DFT results

Formula & Space group & System & Method & Remark & Substitution energy [eV] \\
\hline
MgNi2 & Fd-3m & Ag substituting for Ni, 1 in 16 & DFT (LDA) & - & 0.60 \\
La$_{2}$MgCa & P4/mmm & substitutional tantalum impurity at the calcium site (Ta$_{\mathrm{Ca}}$), 1 out of 8 & AM05 & doubtful: it includes the strain energy of another functional's geometry & 2.19 \\
La6CoTe2 & P31m & Sr substituting for La (13-fold site), 1 in 18 & r2SCAN+SOC & doubtful: it includes the strain energy of another functional's geometry & 0.40 \\
sulphotsumoite (Bi$_{3}$Te$_{2}$S) & - & substitutional magnesium impurity at the bismuth site (Mg$_{\mathrm{Bi}}$) (next to 6 Te), 1 out of 18 & rVV10 & doubtful & -0.95 \\
Sc2In3AlN6 & Pmm2 & C substituting for N (site 4 of 6), 1 in 12 & DFT-HSE06 & doubtful: the run may have ended in a false, metastable or unconverged electronic or spin state & 3.95 \\
Sn$_{2}$TiZrS$_{8}$ & P2/m & substitutional phosphorus impurity at the sulfur site (P$_{\mathrm{S}}$) (next to 2 Sn and 1 Ti), 1 out of 16 & rVV10 & - & 1.86 \\
Rh$_{6}$Mg$_{2}$C & Fm$\bar{3}$m & substitutional boron impurity at the carbon site (B$_{\mathrm{C}}$), 1 out of 4 & PET-OMat-S (machine-learned potential) & - & -0.68 \\
Al$_{2}$Ti$_{3}$Hf$_{3}$ & Pmmm & substitutional germanium impurity at the aluminum site (Ge$_{\mathrm{Al}}$), 1 out of 8 & DFT-r2SCAN & - & -0.29 \\
Rh$_{4}$BaO$_{8}$ & R$\bar{3}$m & substitutional phosphorus impurity at the oxygen site (P$_{\mathrm{O}}$) (site 1 of 2), 1 out of 16 & DFT-r2SCAN & - & 1.91 \\
Nb$_{5}$Se$_{4}$ & I4/m & substitutional gold impurity at the niobium site (Au$_{\mathrm{Nb}}$) (12-fold site), 1 out of 15 & MACE-MPA-0 (machine-learned potential) & - & 1.42 \\
MoP & P3m1 & W substituting for Mo, 1 in 18 & DFT-PBEsol & - & 0.50 \\
YPdAl5 & P4/mmm & Ag substituting for Pd, 1 in 4 & PET-OMAD-S (machine-learned potential) & - & 2.24 \\
In8P5As3 & Cm & Pb substituting for In (site 5 of 6), 1 in 16 & DFT-HSE06 & doubtful: it includes the strain energy of another functional's geometry & 1.65 \\
NaBaAgSnSe4 & I-4 & Sr substituting for Na, 1 in 4 & PBEsol+D3(BJ) & doubtful: it includes the strain energy of another functional's geometry & -1.10 \\
Al$_{3}$NiRhRu & P4mm & substitutional gallium impurity at the aluminum site (Ga$_{\mathrm{Al}}$) (next to 6 Al, 4 Ni and 4 Ru), 1 out of 12 & DFT-r2SCAN & - & 0.71 \\
SnSi$_{5}$C$_{6}$ & C222 & substitutional boron impurity at the carbon site (B$_{\mathrm{C}}$) (next to 4 Si), 1 out of 12 & DFT-HSE06 & doubtful: it includes the strain energy of another functional's geometry & 2.39 \\
Y$_{4}$N$_{3}$ & Pm$\bar{3}$m & substitutional oxygen impurity at the nitrogen site (O$_{\mathrm{N}}$), 1 out of 24 & MACE-MPA-0 (machine-learned potential) & - & -3.00 \\
Bi$_{3}$SbS$_{2}$Te$_{4}$ & Pm & substitutional phosphorus impurity at the antimony site (P$_{\mathrm{Sb}}$), 1 out of 4 & HSE06+D3(BJ) & doubtful: it includes the strain energy of another functional's geometry & 0.83 \\
AlPt$_{2}$ & Fm$\bar{3}$m & substitutional iridium impurity at the platinum site (Ir$_{\mathrm{Pt}}$), 1 out of 16 & DFT-r2SCAN & - & 1.06 \\
Zn$_{2}$HgMg$_{3}$Te$_{6}$ & P3m1 & substitutional thallium impurity at the mercury site (Tl$_{\mathrm{Hg}}$), 1 out of 4 & DFT-r2SCAN & - & 0.61 \\
LaAl3Si & I4mm & In substituting for Al (5-fold site), 1 in 15 & vdW-DF3-opt2 & doubtful: it includes the strain energy of another functional's geometry & 0.48 \\
hexagonal TiB$_{2}$ & - & substitutional rhodium impurity at the titanium site (Rh$_{\mathrm{Ti}}$), 1 out of 8 & PET-OMAD-S (machine-learned potential) & - & 4.21 \\
Zn$_{2}$MgO$_{3}$ & P3m1 & substitutional silver impurity at the zinc site (Ag$_{\mathrm{Zn}}$) (site 4 of 4), 1 out of 16 & DFT-HSE06 & doubtful: it includes the strain energy of another functional's geometry & 4.71 \\
ScTe & P6$_{3}$/mmc & substitutional indium impurity at the scandium site (In$_{\mathrm{Sc}}$), 1 out of 16 & DFT-HSE06 & - & 2.11 \\
chalcopyrite InAgSe$_{2}$ & I$\bar{4}$2d & substitutional niobium impurity at the indium site (Nb$_{\mathrm{In}}$), 1 out of 8 & DFT-r2SCAN & - & 0.81 \\
InGaZnO4 & R3m & B substituting for Zn, 1 in 4 & mBEEF & doubtful: it includes the strain energy of another functional's geometry & 0.33 \\
Co$_{3}$Ru$_{3}$Ta$_{2}$ & P$\bar{4}$m2 & substitutional platinum impurity at the cobalt site (Pt$_{\mathrm{Co}}$) (next to 4 Co, 4 Ru and 4 Ta), 1 out of 12 & DFT-PBEsol & - & -0.88 \\
PtPd5As & P4/mmm & Al substituting for As, 1 in 4 & r2SCAN+SOC & doubtful: it includes the strain energy of another functional's geometry & -0.79 \\
BiCuBa & P$\bar{6}$m2 & substitutional silver impurity at the copper site (Ag$_{\mathrm{Cu}}$), 1 out of 8 & vdW-DF2 & doubtful: it includes the strain energy of another functional's geometry & -0.21 \\
ZrAu2Ga & Fm-3m & Cd substituting for Au, 1 in 16 & DFT-r2SCAN & - & 0.91 \\
NaO$_{2}$Cl & C2/c & substitutional bromine impurity at the chlorine site (Br$_{\mathrm{Cl}}$), 1 out of 6 & DFT (LDA) & doubtful: it includes the strain energy of another functional's geometry & 0.13 \\
AlB3P4 & R3m & N substituting for P (site 3 of 4), 1 in 16 & MACE-MPA-0 (machine-learned potential) & - & -2.41 \\